formula; symmetry; case; functional; one-dimensional root-mean-square displacement of copper at 298 K (MLIP) [Å]
CsCuCdSe2; #119; element: Cu; PET-MAD, harmonic, on a structure that the potential relaxed and DFT didn't; 0.241